Relaxed structures from a DFT study of W on In's site in InAl3P4 (P-43m)

They can include metastable forms and reference structures, such as a clean host or a free molecule. Learned potentials proposed many of the starting structures, and made any amorphous part.

A periodic cell (Al18In5P24W, charge +1, net moment 2 μB), relaxed in DD-RSH-CAM with forces of up to 0.10 eV/Å left:
48
Lattice="-5.5794 -5.5794 5.5794 -5.5794 5.5794 5.5794 -5.5794 0 -11.1589" pbc="T T T"
Al -8.36 0.043 -8.374
P -7.051 1.479 -7.017
Al -8.37 -2.789 -5.619
In -5.585 0.001 -5.565
Al -8.378 2.811 -5.546
P -9.787 -4.197 -4.211
P -7.054 -1.479 -4.131
P -9.697 1.449 -4.125
Al -11.191 -2.792 -2.796
Al -8.366 -0.012 -2.792
Al -2.781 -0.026 -2.783
Al -11.12 2.81 -2.807
Al -5.574 2.777 -2.783
P -7.052 -4.131 -1.482
P -9.695 -1.488 -1.479
P -4.138 -1.455 -1.463
P -7.037 1.445 -1.456
P -12.6 1.483 -1.485
P -9.701 4.132 -1.45
Al -8.368 -2.81 -0.003
In -11.146 -0.003 -0.029
In -5.585 -0.003 0.019
Al -8.367 2.785 -0.003
P -1.375 -1.365 1.369
P -9.697 1.446 1.449
P -7.033 4.135 1.442
P -9.684 -4.132 1.476
P -12.596 -1.452 1.455
P -7.039 -1.485 1.47
P -4.137 1.484 1.48
Al -5.546 -2.79 2.788
Al -13.953 -0.026 2.775
Al -8.369 -0.012 2.785
Al -11.163 2.776 2.775
Al -5.616 2.812 2.801
P -9.679 -1.482 4.123
P -4.103 -1.441 4.1
P -7.039 1.45 4.118
P -6.95 -4.198 4.206
Al -8.359 2.808 5.54
W -5.582 -5.566 5.582
Al -8.364 -2.79 5.614
In -11.147 0 5.554
In -5.577 0.002 5.574
P -9.687 1.478 7.015
P -7.051 -1.437 7.052
Al -8.375 0.043 8.368
P -9.788 -1.359 9.789

A periodic cell (Al18In5P24W, net moment 1 μB), relaxed in DD-RSH-CAM with forces of up to 0.10 eV/Å left:
48
Lattice="-5.5794 -5.5794 5.5794 -5.5794 5.5794 5.5794 -5.5794 0 -11.1589" pbc="T T T"
Al -8.338 0.018 -8.397
P -7.031 1.466 -7.037
Al -8.374 -2.798 -5.604
In -5.565 0.002 -5.584
Al -8.378 2.805 -5.589
P -9.781 -4.204 -4.234
P -7.039 -1.465 -4.143
P -9.692 1.452 -4.133
Al -11.163 -2.81 -2.823
Al -8.362 -0.006 -2.802
Al -2.76 -0.012 -2.77
Al -11.141 2.812 -2.823
P -7.052 -4.131 -1.489
P -9.695 -1.479 -1.485
P -4.123 -1.467 -1.47
P -7.026 1.447 -1.462
P -12.604 1.476 -1.488
P -9.69 4.124 -1.468
P -15.363 -1.369 -1.371
Al -8.364 -2.8 -0.01
In -11.154 -0.004 -0.033
In -5.564 -0.005 0.009
Al -8.36 2.789 -0.01
P -12.602 -1.463 1.445
P -9.696 1.449 1.441
P -7.031 4.127 1.447
P -9.674 -4.131 1.47
P -7.029 -1.476 1.459
P -4.123 1.478 1.47
Al -13.964 -0.011 2.749
Al -11.146 -2.793 2.786
Al -5.561 -2.806 2.798
Al -8.362 -0.007 2.781
Al -11.16 2.784 2.77
Al -5.585 2.813 2.806
P -9.682 -1.469 4.121
P -4.096 -1.446 4.091
P -7.037 1.453 4.115
P -6.945 -4.201 4.209
W -5.578 -5.572 5.57
Al -8.348 -2.801 5.585
In -11.155 0.001 5.558
In -5.57 -0.004 5.565
Al -8.348 2.807 5.571
P -6.942 4.208 6.935
P -7.044 -1.443 7.043
P -9.694 1.465 7.018
Al -8.385 0.017 8.374

A periodic cell (Al18In5P24W, charge -1), relaxed in DD-RSH-CAM:
48
Lattice="-5.5794 -5.5794 5.5794 -5.5794 5.5794 5.5794 -5.5794 0 -11.1589" pbc="T T T"
P -7.059 1.47 -7.043
Al -8.409 -2.824 -5.588
In -5.595 -0.006 -5.603
Al -8.414 2.81 -5.603
P -9.804 -4.23 -4.236
P -7.057 -1.472 -4.142
P -9.718 1.449 -4.132
Al -11.161 -2.831 -2.838
Al -8.387 -0.012 -2.805
Al -2.772 0.003 -2.764
Al -11.187 2.813 -2.831
Al -5.583 2.782 -2.798
P -7.062 -4.141 -1.472
P -9.72 -1.48 -1.477
P -4.132 -1.478 -1.473
P -7.044 1.44 -1.466
P -12.624 1.463 -1.481
P -9.705 4.111 -1.472
Al -8.383 -2.802 -0.008
In -11.181 -0.01 -0.021
In -5.57 -0.01 0.002
Al -8.376 2.787 -0.009
P -1.379 -1.362 1.355
P -9.71 1.443 1.449
P -9.703 -4.144 1.456
P -12.627 -1.473 1.453
P -7.038 -1.478 1.454
P -4.131 1.466 1.467
P -7.052 4.116 1.457
Al -13.988 0.002 2.748
Al -5.599 -2.826 2.82
Al -8.372 -0.014 2.787
Al -2.773 -0.012 2.762
Al -11.178 2.778 2.779
Al -5.575 2.811 2.814
P -9.699 -1.475 4.125
P -4.12 -1.462 4.103
P -7.048 1.451 4.116
P -6.952 -4.231 4.217
Al -8.344 -2.826 5.569
In -11.165 -0.007 5.578
In -5.59 -0.017 5.567
Al -8.351 2.808 5.591
W -5.588 5.569 5.571
P -7.056 -1.46 7.039
P -9.708 1.467 7.027
Al -8.404 -0.009 8.378
P -9.8 -1.362 9.783

A periodic cell (Al18In5P24W, charge -3), relaxed in DD-RSH-CAM:
48
Lattice="-5.5794 -5.5794 5.5794 -5.5794 5.5794 5.5794 -5.5794 0 -11.1589" pbc="T T T"
P -7.038 1.475 -7.054
P -9.678 -1.445 -7.049
Al -8.421 -2.849 -5.585
In -5.566 0.017 -5.594
Al -8.388 2.822 -5.621
P -9.795 -4.257 -4.267
P -7.056 -1.447 -4.164
P -9.684 1.474 -4.13
Al -11.144 -2.861 -2.888
Al -11.177 2.831 -2.85
Al -5.594 -2.742 -2.801
Al -13.953 0.035 -2.768
Al -8.36 0.007 -2.799
Al -2.763 0.035 -2.745
P -7.047 -4.1 -1.47
P -9.721 -1.467 -1.501
P -4.12 -1.458 -1.457
P -12.589 1.485 -1.475
P -7.022 1.489 -1.473
P -9.692 4.136 -1.488
P -15.311 -1.327 -1.4
Al -8.358 -2.726 -0.011
In -11.14 0.007 -0.02
In -5.574 0.008 0.001
Al -8.358 2.836 -0.01
P -9.67 -4.096 1.449
P -12.603 -1.452 1.442
P -1.408 -1.329 1.378
P -6.995 -1.468 1.479
P -9.693 1.49 1.455
P -4.133 1.49 1.462
P -7.035 4.144 1.471
Al -13.963 0.034 2.732
Al -2.767 0.032 2.746
Al -11.129 -2.742 2.778
Al -8.355 0.004 2.778
Al -5.55 2.836 2.835
Al -5.574 -2.857 2.875
P -9.661 -1.454 4.137
P -7.047 1.478 4.117
P -6.927 -4.254 4.247
Al -8.297 -2.843 5.567
In -11.151 0.008 5.569
In -5.57 0.013 5.565
Al -8.339 2.822 5.611
W -5.573 5.513 5.57
P -7.034 -1.441 7.032
P -9.693 1.472 7.039

A periodic cell (Al18In5P24W, charge -3, net moment 4 μB), relaxed in DD-RSH-CAM:
48
Lattice="-5.5794 -5.5794 5.5794 -5.5794 5.5794 5.5794 -5.5794 0 -11.1589" pbc="T T T"
P -7.031 1.468 -7.045
Al -8.42 -2.832 -5.586
In -5.564 0.012 -5.592
Al -8.4 2.827 -5.62
P -9.748 -4.174 -4.187
P -7.04 -1.45 -4.151
P -9.692 1.476 -4.133
Al -11.15 -2.835 -2.86
Al -5.578 -2.748 -2.794
Al -13.967 0.015 -2.765
Al -8.361 0.006 -2.803
Al -2.741 0.029 -2.76
Al -11.179 2.83 -2.845
P -7.035 -4.105 -1.469
P -9.705 -1.456 -1.483
P -4.099 -1.447 -1.463
P -12.606 1.474 -1.467
P -7.024 1.476 -1.467
P -9.696 4.131 -1.482
P -15.296 -1.387 -1.436
Al -8.356 -2.742 -0.007
In -11.153 0.001 -0.018
In -5.564 0.003 -0.006
Al -8.362 2.827 -0.01
P -9.683 -4.104 1.45
P -12.618 -1.443 1.443
P -1.424 -1.391 1.419
P -9.697 1.474 1.448
P -7.008 -1.45 1.466
P -4.12 1.477 1.452
P -7.027 4.133 1.461
Al -13.978 0.03 2.741
Al -2.753 0.017 2.746
Al -5.571 -2.838 2.842
Al -11.144 -2.748 2.773
Al -8.359 0.005 2.785
Al -5.545 2.834 2.83
P -9.68 -1.454 4.13
P -4.104 -1.446 4.103
P -7.034 1.477 4.119
P -6.974 -4.173 4.17
Al -8.302 -2.83 5.569
In -11.154 0.008 5.569
In -5.567 0.004 5.566
Al -8.324 2.827 5.605
W -5.575 5.546 5.574
P -7.032 -1.441 7.032
P -9.692 1.465 7.03

A periodic cell (Al18In5P24W, charge -2, net moment 1 μB), relaxed in DD-RSH-CAM:
48
Lattice="-5.5794 -5.5794 5.5794 -5.5794 5.5794 5.5794 -5.5794 0 -11.1589" pbc="T T T"
P -7.058 1.46 -7.049
Al -8.433 -2.853 -5.587
In -5.593 -0.004 -5.599
Al -8.408 2.808 -5.616
P -9.812 -4.256 -4.247
P -7.071 -1.471 -4.155
P -9.71 1.456 -4.132
Al -11.161 -2.858 -2.864
Al -5.608 -2.78 -2.8
Al -8.383 -0.007 -2.803
Al -2.773 0.014 -2.757
Al -11.196 2.812 -2.837
P -7.064 -4.13 -1.471
P -9.726 -1.483 -1.49
P -4.131 -1.478 -1.468
P -12.618 1.46 -1.476
P -7.04 1.456 -1.468
P -9.709 4.115 -1.48
Al -8.378 -2.774 -0.008
In -11.17 -0.012 -0.022
In -5.578 -0.011 0.001
Al -8.379 2.8 -0.01
P -12.624 -1.472 1.45
P -1.403 -1.353 1.372
P -9.697 -4.13 1.45
P -7.026 -1.479 1.47
P -9.714 1.458 1.453
P -4.141 1.464 1.465
P -7.055 4.117 1.462
Al -13.987 0.012 2.741
Al -5.596 -2.858 2.848
Al -11.153 -2.78 2.78
Al -8.374 -0.01 2.785
Al -2.778 -0.005 2.753
Al -5.567 2.817 2.823
P -9.689 -1.473 4.134
P -4.124 -1.463 4.107
P -7.056 1.46 4.116
P -6.948 -4.253 4.23
Al -8.326 -2.851 5.569
In -11.167 -0.008 5.575
In -5.591 -0.013 5.567
Al -8.353 2.808 5.605
W -5.59 5.531 5.569
P -7.053 -1.461 7.034
P -9.708 1.457 7.031
Al -8.4 -0.001 8.386
P -9.773 -1.352 9.768

A periodic cell (Al18In5P24W, charge -2, net moment 5 μB), relaxed in DD-RSH-CAM:
48
Lattice="-5.5794 -5.5794 5.5794 -5.5794 5.5794 5.5794 -5.5794 0 -11.1589" pbc="T T T"
P -7.05 1.45 -7.051
Al -8.426 -2.834 -5.58
In -5.588 -0.001 -5.601
Al -8.415 2.807 -5.617
P -9.761 -4.172 -4.178
P -7.049 -1.466 -4.144
P -9.716 1.452 -4.137
Al -11.165 -2.836 -2.845
Al -5.595 -2.789 -2.793
Al -8.388 -0.008 -2.81
Al -2.753 0.012 -2.754
Al -11.196 2.808 -2.837
Al -5.588 2.79 -2.804
P -7.056 -4.135 -1.468
P -9.721 -1.469 -1.471
P -4.12 -1.469 -1.465
P -7.045 1.446 -1.465
P -12.633 1.454 -1.468
P -9.712 4.109 -1.476
Al -8.378 -2.787 -0.007
In -11.185 -0.01 -0.019
In -5.572 -0.009 -0.003
Al -8.38 2.79 -0.008
P -12.637 -1.466 1.447
P -9.716 1.445 1.448
P -9.704 -4.135 1.453
P -7.035 -1.465 1.454
P -4.128 1.454 1.451
P -7.046 4.112 1.457
Al -14.005 0.012 2.736
Al -2.76 -0.025 2.738
Al -5.595 -2.837 2.827
Al -8.372 -0.007 2.792
Al -5.565 2.808 2.819
P -9.71 -1.468 4.124
P -4.119 -1.463 4.099
P -7.044 1.452 4.122
P -6.998 -4.171 4.161
P -4.179 4.156 4.16
Al -8.333 -2.833 5.564
In -11.168 -0.001 5.58
In -5.588 -0.032 5.568
Al -8.345 2.807 5.602
W -5.59 5.569 5.57
P -7.058 -1.46 7.04
P -9.71 1.449 7.035
P -7 4.158 6.98
Al -8.419 -0.025 8.403

A periodic cell (Al18In5P24W, charge -1, net moment 2 μB), relaxed in DD-RSH-CAM:
48
Lattice="-5.5794 -5.5794 5.5794 -5.5794 5.5794 5.5794 -5.5794 0 -11.1589" pbc="T T T"
P -7.038 1.463 -7.041
Al -8.396 -2.826 -5.591
In -5.572 0.009 -5.584
Al -8.38 2.817 -5.605
P -9.781 -4.224 -4.239
P -7.052 -1.458 -4.148
P -9.696 1.467 -4.133
Al -11.158 -2.84 -2.848
Al -5.596 -2.779 -2.799
Al -13.958 0.015 -2.775
Al -8.369 0.006 -2.801
Al -11.166 2.827 -2.83
Al -2.765 0.006 -2.747
P -7.062 -4.121 -1.478
P -9.707 -1.476 -1.491
P -4.132 -1.465 -1.457
P -12.598 1.475 -1.48
P -7.028 1.461 -1.458
P -9.696 4.128 -1.47
P -15.319 -1.352 -1.399
Al -8.368 -2.774 -0.003
In -11.152 -0.001 -0.027
In -5.575 -0.001 0.019
Al -8.366 2.8 -0.004
P -12.603 -1.461 1.449
P -1.414 -1.35 1.392
P -9.676 -4.122 1.471
P -7.025 -1.474 1.481
P -9.703 1.463 1.453
P -4.137 1.478 1.477
P -7.041 4.13 1.464
Al -13.972 0.004 2.742
Al -11.141 -2.778 2.79
Al -5.577 -2.839 2.842
Al -8.366 0.004 2.794
Al -2.777 0.013 2.767
Al -5.574 2.827 2.827
P -9.682 -1.461 4.139
P -4.11 -1.45 4.111
P -7.047 1.47 4.13
P -6.955 -4.223 4.232
Al -8.338 -2.825 5.585
In -11.163 0.006 5.572
In -5.579 -0.008 5.574
Al -8.359 2.818 5.605
W -5.577 5.539 5.575
P -7.044 -1.447 7.043
P -9.703 1.459 7.035

A periodic cell (Al18In5P24W, charge -1, net moment 4 μB), relaxed in DD-RSH-CAM with forces of up to 0.11 eV/Å left:
48
Lattice="-5.5794 -5.5794 5.5794 -5.5794 5.5794 5.5794 -5.5794 0 -11.1589" pbc="T T T"
P -7.069 1.474 -7.028
W -11.157 -5.576 -5.579
Al -8.397 -2.85 -5.586
In -5.6 0.004 -5.598
Al -8.397 2.853 -5.594
P -9.719 -4.226 -4.142
P -7.059 -1.471 -4.146
P -9.702 1.479 -4.133
Al -11.158 -2.848 -2.824
Al -5.599 -2.785 -2.789
Al -13.929 0.002 -2.804
Al -8.373 0.007 -2.808
Al -2.794 0 -2.798
Al -11.167 2.848 -2.827
P -9.706 -1.469 -1.488
P -4.132 -1.454 -1.469
P -12.589 1.466 -1.483
P -7.03 1.46 -1.467
P -9.696 4.124 -1.454
P -7.029 -4.124 -1.437
Al -8.369 -2.775 -0.001
In -11.149 -0.002 -0.019
In -5.58 -0.002 0.012
Al -8.367 2.788 -0.003
P -9.709 -4.125 1.434
P -1.436 -1.343 1.433
P -7.041 4.125 1.448
P -7.026 -1.47 1.48
P -12.603 -1.449 1.46
P -9.703 1.462 1.463
P -4.145 1.47 1.478
Al -11.141 -2.784 2.782
Al -5.576 -2.848 2.817
Al -13.942 0 2.794
Al -8.362 0.005 2.8
Al -2.806 0.002 2.796
Al -5.572 2.849 2.822
P -7.012 -4.23 4.137
P -9.675 -1.476 4.137
P -4.13 -1.476 4.13
P -7.038 1.481 4.126
Al -8.334 -2.85 5.579
In -11.135 -0.002 5.586
In -5.578 0 5.573
Al -8.341 2.852 5.59
P -7.023 -1.474 7.023
P -9.67 1.469 7.02
P -9.723 -1.34 9.718

A periodic cell (Al18In5P24W, net moment 3 μB), relaxed in DD-RSH-CAM:
48
Lattice="-5.5794 -5.5794 5.5794 -5.5794 5.5794 5.5794 -5.5794 0 -11.1589" pbc="T T T"
P -7.045 1.47 -7.033
Al -8.383 -2.817 -5.606
In -5.582 0.005 -5.576
Al -8.367 2.819 -5.578
P -9.771 -4.218 -4.235
P -7.055 -1.471 -4.142
P -9.699 1.472 -4.135
Al -11.167 -2.831 -2.836
Al -5.591 -2.789 -2.8
Al -13.926 0.031 -2.804
Al -8.368 0.003 -2.803
Al -2.778 -0.005 -2.763
Al -11.148 2.833 -2.824
P -7.054 -4.125 -1.477
P -9.698 -1.486 -1.496
P -4.14 -1.454 -1.458
P -12.588 1.482 -1.486
P -7.033 1.454 -1.457
P -9.697 4.135 -1.46
P -15.281 -1.35 -1.424
Al -8.367 -2.787 -0.003
In -11.141 -0.003 -0.035
In -5.588 -0.003 0.026
Al -8.368 2.792 -0.003
P -1.456 -1.349 1.42
P -9.682 -4.125 1.47
P -7.033 -1.484 1.488
P -12.593 -1.45 1.45
P -9.701 1.454 1.453
P -4.148 1.485 1.483
P -7.04 4.137 1.453
Al -11.146 -2.789 2.792
Al -5.569 -2.832 2.83
Al -13.958 -0.006 2.757
Al -8.366 0.001 2.796
Al -2.81 0.03 2.798
Al -5.591 2.836 2.818
P -9.68 -1.473 4.133
P -4.122 -1.454 4.119
P -7.039 1.473 4.128
P -6.966 -4.218 4.23
Al -8.352 -2.815 5.601
In -11.152 0.004 5.566
In -5.579 0.001 5.575
Al -8.368 2.819 5.576
W -5.579 5.513 5.577
P -7.034 -1.451 7.035
P -9.694 1.469 7.027

A periodic cell (Al18In5P24W, net moment 3 μB), relaxed in HSE06:
48
Lattice="-5.5794 -5.5794 5.5794 -5.5794 5.5794 5.5794 -5.5794 0 -11.1589" pbc="T T T"
P -7.038 1.462 -7.031
Al -8.373 -2.814 -5.598
In -5.579 -0.001 -5.579
Al -8.361 2.817 -5.58
P -9.771 -4.21 -4.224
P -7.049 -1.459 -4.137
P -9.7 1.475 -4.137
Al -11.165 -2.822 -2.823
Al -8.375 0.005 -2.8
Al -2.79 0 -2.768
Al -11.148 2.827 -2.814
P -7.038 -4.126 -1.472
P -9.699 -1.476 -1.477
P -4.147 -1.451 -1.456
P -7.037 1.448 -1.451
P -12.597 1.474 -1.487
P -9.693 4.14 -1.464
P -15.283 -1.358 -1.43
Al -8.366 -2.797 -0.003
In -11.148 0 -0.034
In -5.587 0.001 0.024
Al -8.367 2.796 -0.002
P -12.587 -1.451 1.449
P -1.453 -1.355 1.423
P -9.7 1.448 1.443
P -9.698 -4.125 1.465
P -7.035 -1.475 1.472
P -4.141 1.471 1.481
P -7.04 4.144 1.456
Al -11.15 -2.791 2.801
Al -5.573 -2.825 2.817
Al -13.946 -0.001 2.759
Al -8.36 0.007 2.793
Al -2.812 0.019 2.809
Al -11.165 2.789 2.771
Al -5.59 2.826 2.806
P -9.684 -1.459 4.129
P -4.13 -1.464 4.132
P -7.035 1.474 4.134
P -6.97 -4.209 4.221
Al -8.364 -2.812 5.595
In -11.152 0 5.569
In -5.575 0.006 5.575
Al -8.375 2.817 5.576
W -5.578 5.519 5.575
P -7.024 -1.458 7.02
P -9.696 1.461 7.027
Al -8.344 0.019 8.345
